{"compound": "Al(CH3)2Cl adsorbed on Al/Rh-terminated RhAl(110) precovered with 7.9 CH3 per nm²", "system": "1.01 nm² cell", "method": "rev-vdW-DF2", "remark": "this method missed its lab check on clean surfaces; it binds differently on the clean surface", "coverage-induced change in adsorption energy from the clean surface (positive if weaker) [eV]": 1.03}
{"compound": "an extra Ti atom in amorphous HfSiO4", "system": "charge 0, mean over cells", "method": "DD-PBE0 on r2SCAN geometries", "remark": "not checked against measurements; a learned potential made the glass; charge or spin leaves the guest in some cells", "migration barrier over 10 Å from the lowest-energy site [eV]": 2.27}
{"compound": "amorphous indium zinc oxide with an atomic In:Zn ratio of 1:2", "system": "Zn atom (neighbours O at 1.85, 1.89 and 1.98 Å; nearest metal Zn at 2.91 Å; 2.8 Å from the defect) at interstitial H (charge +1; as a hydroxyl; nearest metals Zn at 2.3 Å, In at 2.7 Å, Zn at 2.8 Å, In at 2.9 Å and Zn at 3.0 Å)", "method": "r2SCAN ΔSCF", "remark": "not checked against measurements; a learned potential made the glass; includes a lasting rearrangement of the glass; without the cell's charged background, about 0.2 eV higher per unit of positive charge", "Zn 2p XPS binding energy shift vs. the mean over Zn atoms in the defect-free film [eV]": 0.50}
{"compound": "monoclinic HfO₂", "system": "Ba_Hf-Ta_Hf complex, net spin 0 μB at charge +1 and 1 μB at charge 0", "method": "DD-r2SCAN", "remark": "one charge is never the lowest (negative U); the host also self-traps holes; from an extrapolated curve; such barriers missed their lab check, and real ones can be far lower", "ΔEb for hole capture, q = 0 (classical, from potential energy curves along the configuration coordinate) [eV]": 0.10, "nonradiative hole capture barrier in the Marcus approximation, charge state 0 before capture [eV]": 0.19}
{"compound": "Rh", "space_group": "Fm-3m, #225", "system": "substitutional-interstitial Ti-N pair (Ti on the Rh site), 108-site supercell", "method": "RPBE on rescaled r2SCAN geometries", "remark": "not checked against measurements; the interaction reaches far, so further shells and periodic images may matter; only an order of magnitude, with no vibrational entropy", "log₁₀ K_pair at 100 °C (dilute-limit equilibrium ratio of pair concentration to the product of isolated-solute concentrations, all per host atom)": 5.6, "log₁₀ K_pair at 400 °C (dilute-limit equilibrium ratio of pair concentration to the product of isolated-solute concentrations, all per host atom)": 3.5}
{"compound": "ceria (CeO2)", "space_group": "Fm-3m", "system": "Pb on Ce's site", "method": "DD-RSH-CAM", "distance between Pb and its nearest neighbor O in the 0 charge state [Å]": 2.32, "Pb displacement from the ideal lattice site, charge state 0 [Å]": 0.00, "distance between Pb and its nearest neighbor O in the -2 charge state [Å]": 2.55, "Pb displacement from the ideal lattice site, charge state -2 [Å]": 0.00}
{"compound": "amorphous In-Ga oxide (In:Ga = 1:2)", "system": "Ga atom (bonded to 4 O; 2.64 Å from the defect) at interstitial H (charge -1; as a hydroxyl; nearest metals Ga at 2.5 Å, Ga at 2.5 Å, Ga at 2.5 Å, Ga at 2.6 Å and In at 2.8 Å)", "method": "r2SCAN", "remark": "such values missed their lab check; a learned potential made the glass; metals trap two of the electrons, and in HSE06 such forms are almost never as stable as charge +1; includes a lasting rearrangement of the glass", "⁷¹Ga quadrupolar coupling constant C_Q [MHz]": 19.6, "η (EFG)": 0.23}
{"compound": "reaction Ru(CH2CHCHCH2)(PhEt)* → Ru(CH2CHCHCH)(PhEt)* + H* on Ru(0001) precovered with 3.8 NH per nm²", "system": "1.59 nm² cell, PhEt: ethylbenzene", "method": "harmonic transition-state theory on optB88-vdW//rev-vdW-DF2", "remark": "the same calculation in rev-vdW-DF2 missed its lab check on clean surfaces' barriers; a bond is so stretched that an adsorbate may be little more than its pieces; may be too fast, as any rise to the separated fragments isn't counted", "decadic logarithm of the forward rate coefficient in s⁻¹ at 200 °C": 6.3, "decadic logarithm of the forward rate coefficient in s⁻¹ at 300 °C": 7.4, "decadic logarithm of the forward rate coefficient in s⁻¹ at 400 °C": 8.1}
{"compound": "amorphous indium zinc oxide with an atomic In:Zn ratio of 2:1", "system": "In atom (bonded to 6 O; to 5 O without the defect; 3.55 Å from the defect) at an O vacancy with one H 2.8 Å away (charge -1; as H on metal; the missing O was bonded to 3 In; the metals nearest to the vacant site are In at 1.4 Å, Zn at 2.0 Å, Zn at 2.4 Å, In at 2.5 Å and Zn at 3.2 Å)", "method": "LAK on r2SCAN geometries", "remark": "such values missed their lab check, which had only other elements; a learned potential made the glass; the structure isn't a minimum in HSE06; it may ionize in a larger cell; metals trap two of the electrons, and in HSE06 such forms are almost never as stable as charge +1", "QCC C_Q for In-115 [MHz]": -106}
{"compound": "amorphous indium gallium zinc oxide with an atomic ratio of In:Ga:Zn = 3:1:2", "system": "O atom (bonded to 3 In and 1 Zn; 3.13 Å from the defect) at two interstitial H from a split H2 (charge 0; as one H on metal and a hydroxyl; the metals nearest to either H are Zn at 1.6 Å, Zn at 1.9 Å, Ga at 2.3 Å, Zn at 2.5 Å and In at 2.7 Å)", "method": "HSE06 on r2SCAN geometries", "remark": "such values missed their lab check; a learned potential made the glass; includes a lasting rearrangement of the glass", "oxygen-17 quadrupolar coupling C_Q [MHz]": -2.35}
{"compound": "near-interface As vacancy at Al₂O₃ on As-terminated GaAs(001)", "system": "6.5 Å into the GaAs from interface 1, the upper As-terminated (001) face of GaAs against Al2O3, at a site bonded to 4 Ga, Fermi level at the VBM of GaAs, against grey As", "method": "r2SCAN", "remark": "one site in one model; not converged with the cell's size; not checked against measurements", "E_f (q = -1) [eV]": 4.04}
{"compound": "clean copper (110) surface", "system": "ordered monolayer of the phosphonic acid C12H27O3P (R-PO(OH)2 → RPO3H* + ½ H2, R = dodecyl), 4.46 molecules per nm², 2 per cell", "method": "BEEF-vdW on rev-vdW-DF2 geometries", "remark": "this kind of calculation missed its lab check; such changes were mostly too negative; a thicker slab binds a little more weakly", "overlayer-induced change in work function ΔW [eV]": -0.32}
{"compound": "Sr-site co-substituted SrHfO₃ perovskite (1 La + 1 Li, 8-f.u. cell)", "system": "lowest arrangement found, stress-free, space group Pm, pseudocubic axes a ≤ b ≤ c", "method": "LDA", "remark": "not checked against measurements; includes local shifts around the defects", "average a-axis polar displacement of hafnium atoms [Å]": 0.025, "site-averaged Hf polar displacement δb [Å]": 0.000, "avg. Hf polar shift ∥ c [Å]": 0.045, "ionic polarization calculated from formal charges [μC/cm2]": 12.0}
{"compound": "Hf(NMe2)4 adsorbed on GaAs(110), with one OH on each top Ga and one H on each top As", "system": "coverage 0.74 per nm², intact", "method": "HSE06-D3//r2SCAN+rVV10", "remark": "not checked against measurements; the surface is metastable, as it has a lower form; at best metastable, as a reacted form is lower in r2SCAN+rVV10; a bond of the surface opens", "adsorption energy (negative if bound) [eV]": -1.81}
{"compound": "IrO₂", "space_group": "P4₂/mnm, #136", "system": "vacancy-mediated migration of vanadium, on Ir's site, paired with a vacancy of Ir, rich limits set by the pure elements or spontaneous vacancies, ignoring other compounds", "method": "PBEsol on r2SCAN geometries", "remark": "the same calculation in r2SCAN missed its lab check; diffusion in real samples may be far faster", "activation energy for diffusion including vacancy formation in the iridium-rich limit [eV]": 6.92, "activation energy for diffusion including vacancy formation in the oxygen-rich limit [eV]": 4.27}
{"compound": "GaN", "system": "O_N-V_Ga complex, net spin 1 μB at charge +1 and 2 μB at charge 0", "method": "HSE06", "remark": "the spin is unsure; may be a broken-symmetry spin state", "ΔQ (+1/0) [amu^½ Å]": 1.87, "maximum displacement of any atom between the q = +1 and q = 0 geometries [Å]": 0.19}
{"compound": "Ta2AlC", "space_group": "P63/mmc", "system": "Pt migration by the interstitial mechanism", "method": "r2SCAN", "m_Pt, lowest-energy state [μB]": 0, "ground-state relaxation volume [Å3]": 14.8, "shortest Pt-Al distance in the lowest-energy state [Å]": 2.28, "shortest Pt-Ta distance in the lowest-energy state [Å]": 2.85}
{"compound": "α-Al2O3", "space_group": "R-3c", "system": "Pt on Al's site, charge 0, spin 1/2, about C1 symmetry, nucleus: O with 4 Al at 1.82 to 2.01 Å, 4.26 Å from the atom with the most spin", "method": "HSE06", "remark": "the sign means little, as η is near 1", "oxygen-17 quadrupole coupling constant (QCC) [MHz]": 2.17, "quadrupole asymmetry parameter": 0.96}
{"compound": "clean aluminum (111) surface", "system": "ordered monolayer of the carboxylic acid C3H6O2 (R-COOH → RCOO* + ½ H2, R = ethyl), 4.15 molecules per nm², 2 per cell", "method": "rev-vdW-DF2", "remark": "this kind of calculation missed its lab check; such changes were mostly too negative; a thicker slab binds a little more weakly", "overlayer-induced change in work function ΔW [eV]": -1.62}
{"compound": "gaseous Mg(OH)(dmap)", "system": "name: (1-dimethylamino-2-propoxo)(hydroxo)magnesium", "method": "ωB97X-D3(BJ)", "charge on the Mg atom from Hirshfeld population analysis (HPA) [e]": 0.60, "Hirshfeld charge on the OH ligand [e]": -0.41, "Hirshfeld charge on the 1-dimethylamino-2-propoxo ligand [e]": -0.19}
{"compound": "gas-phase ligand-exchange reaction BBr₃ + AlI₃ → BBr₂I + AlBrI₂", "method": "PW6B95-D3(BJ)//ωB97X-D3(BJ)", "remark": "not checked against measurements", "enthalpy change of the reaction at 298 K [kJ/mol]": 6.8}
{"compound": "Ti2N", "space_group": "P42/mnm", "system": "Hf migration by the vacancy mechanism, on Ti's site, paired with a vacancy of Ti", "method": "r2SCAN", "m_Hf, lowest-energy state [μB]": 0, "ground-state relaxation volume [Å3]": 2.0, "shortest Hf-N distance in the lowest-energy state [Å]": 2.13}
{"compound": "interstitial H in amorphous In-Ga-Sn oxide (In:Ga:Sn = 4:1:1)", "system": "155-atom sample no. 3", "method": "HISS + transition-state theory with r2SCAN prefactors", "remark": "a learned potential made the glass; the activation energy is too high, to judge by measurements on In-Ga-Zn oxides", "log10(D [cm²/s]) (q = +1, T = 100 °C)": -19.9, "log10(D [cm²/s]) (q = +1, T = 200 °C)": -16.0, "log10(D [cm²/s]) (q = +1, T = 300 °C)": -13.4, "log10(D [cm²/s]) (q = +1, T = 400 °C)": -11.6}
{"compound": "amorphous Ga2O3", "system": "O atom (bonded to 3 Ga; 2.97 Å from the defect) at an O vacancy (charge +2; the missing O was bonded to 3 Ga; nearest metals Ga at 2.4 Å, Ga at 2.7 Å, Ga at 2.8 Å, Ga at 3.0 Å and Ga at 3.0 Å)", "method": "r2SCAN", "remark": "not checked against measurements; a learned potential made the glass; without the cell's charged background, about 0.2 eV higher per unit of positive charge; with the core hole its sign may differ", "initial-state contribution to the O 1s binding energy shift from the average over O atoms in the defect-free film [eV]": -0.33, "initial-state O 1s core-level shift (CLS) from the same atom's binding energy in the pristine structure [eV]": 0.01}